Crystal  System  Method  Remark  Outward kinetic energy left to the GeH2 once it has escaped (estimated after a recoil of 5.831 eV) [eV]  Outward kinetic energy left to the GeH2 once it has escaped (estimated after a recoil of 6.468 eV) [eV]
hydrogen-terminated Si0.5Ge0.5 (100)-(2×1) with singly capped dimer atoms, modified by adding 4.9 × 10¹⁴ cm⁻² of HCl  recoil ejection of GeH2 from the surface, kick along the outward normal to the group GeH2 as a whole, which has 1 Ge-Si and 1 Ge-Ge bonds to the surface and whose Ge lies 3.36 Å below the highest atom, 1.22 nm² cell at 0 K  r2SCAN molecular dynamics  not checked against measurements  0.15  1.03